DFT results

Ag₂GeSe₄Y in Cm; DFT-r2SCAN; plasma frequency 3.43 eV; square root of the mean-square Fermi velocity 5.83 ×10⁵ m/s; product of resistivity and mean free path 25.1 ×10⁻¹⁶ Ω m²; minimum plasma frequency 1.89 eV; largest principal value of ωp 4.51 eV; resistivity scaling figure of merit ρλ for the best axis 15.3 ×10⁻¹⁶ Ω m²
As₃La₈SSe₄ in R3̄m; r²SCAN+rVV10; plasma frequency 3.85 eV; square root of the mean-square Fermi velocity 6.13 ×10⁵ m/s; product of resistivity and mean free path 21.2 ×10⁻¹⁶ Ω m²; minimum plasma frequency 3.60 eV; largest principal value of ωp 3.97 eV; resistivity scaling figure of merit ρλ for the best axis 20.2 ×10⁻¹⁶ Ω m²